{"formula": "Pca2₁ ZrO2 with 3.12% Mg on cation sites, compensated by vacancies on 1.56% of O sites", "case": "stress-free, one quasi-random Zr31MgO63 cell, uniform polarization reversal through the tetragonal structure", "xc": "r2SCAN+rVV10", "remark": "this method missed its lab check; real films switch at far lower fields", "homogeneous-switching coercive field from the path's steepest slope, forward [MV/cm]": 8.7, "intrinsic coercive field for backward switching, from the steepest slope of the energy path [MV/cm]": 7.0}
{"formula": "amorphous SiO2", "case": "one Ne atom", "xc": "r2SCAN on r2SCAN+rVV10 geometries", "remark": "not checked against measurements; a learned potential made the glass", "energy barrier for permeation from the gas phase to the highest saddle point on the most favourable path through the glass, median across 5 simulation cells [eV]": 0.36, "median diffusion barrier over 5 cells (highest point on the lowest-barrier path through the glass, relative to the lowest-energy site) [eV]": 0.43}
{"formula": "SiH2I2* dissociation into SiHI2* and H* on the Si-terminated (112) surface of tetragonal MoSi2 with 12.1 preadsorbed O atoms per nm²", "case": "1.24 nm² cell", "xc": "rev-vdW-DF2", "remark": "not checked against measurements; the surface itself rearranges; the layer has a lower arrangement that the search missed; may include a further rebuilding of the surface", "reaction energy at infinite separation of the adsorbed species [eV]": -0.40}
{"formula": "clean molybdenum (110) surface", "case": "reaction MoCl5 → MoCl4* + Cl* at a full inhibitor layer of thiophene (bound by thiophene → C4H4S*; 2.6 per nm²), less one molecule per cell,, 1.54 nm² cell, gas at 10 Pa", "xc": "transition-state theory on rev-vdW-DF2//r2SCAN+rVV10", "remark": "not checked against measurements; an upper limit; with estimated vibrations", "decadic logarithm of the reaction probability per incident molecule at 400 °C": 0.0}
{"formula": "a free-standing (-101) film of 8 cation layers cut from monoclinic (P21/c) ZrO2", "case": "with 1 × (O added as a peroxide) on each face per 35 Å² cell", "xc": "r2SCAN on r2SCAN+rVV10 geometries", "remark": "not checked against measurements", "specific surface energy (mean of both faces, relative to the crystal and free O2 at 0 K) [J/m^2]": 1.5, "relative energy ΔE taking the bulk m-phase (P21/c) and isolated O2 at 0 K as zero [meV per cation]": 425.1, "adsorption energy per O atom as peroxide, relative to the bare film and O2 (negative if favorable) [eV]": 0.165, "magnitude of the vacuum-level offset between the two faces [eV]": 1.14}
{"formula": "solution reaction H2O + Sn(OH)3(NHSn(OH)3) → Sn(OH)3(NH2) + Sn(OH)4 (solvent: water)", "case": "undissociated molecules at 1 mol/L in pure water, no explicit solvent", "xc": "ωB97M-V/SMD//B3LYP-D4", "remark": "checked against only a few measurements", "Gibbs free energy change for the reaction at 25 °C [kJ/mol]": -19.1, "ΔE_rxn (electronic) [kJ/mol]": 6.9}
{"formula": "amorphous InGaZnO4 with a low mass density of 5.24 g cm⁻³", "case": "H atom (neighbours In at 1.79 Å (which has 5 O), In at 1.92 Å (4 O); nearest O at 2.35 and 2.37 Å) at interstitial H (charge -1; as H on metal; nearest metals In at 1.8 Å, In at 1.9 Å, Zn at 2.6 Å, Ga at 2.8 Å and In at 3.4 Å)", "xc": "r²SCAN", "remark": "such values missed their lab check, which had only other elements; a learned potential made the glass; usually not the lowest form at this charge; includes a lasting rearrangement of the glass", "²H quadrupole coupling constant C_Q [MHz]": 0.058, "asymmetry η_Q of the quadrupole coupling tensor": 0.44}
{"formula": "the gas-phase reaction CH3CH2I → C2H4 + HI", "xc": "ωB97M-V//PBE0-D3(BJ)", "remark": "not checked against measurements", "reaction enthalpy at 298 K [kJ/mol]": 89.2}